DFT results

Task: estimate the PET-OMat-S (machine-learned potential) result for ZnCd5Se6 (C2, monoclinic).
Answer: formation energy referenced to the P6222 phases of ZnSe and CdSe 6.009 meV per atom